DFT results

F_O in a-InGaZnO$_{4}$, avg. over sites; HSE06 (relaxed in HSE06) + transition-state theory with r2SCAN prefactors (remark: a learned potential made the glass; not checked against measurements; a lower hop is often missed; one hop doesn't show how mobile it is); log10 of the lowest-barrier hop's rate per second (charge +1, F moves to another place, at 100 °C) -10.9; log10 of the lowest-barrier hop's rate per second (charge +1, F moves to another place, at 250 °C) -3.9; log10 of the lowest-barrier hop's rate per second (charge +1, F moves to another place, at 400 °C) -0.1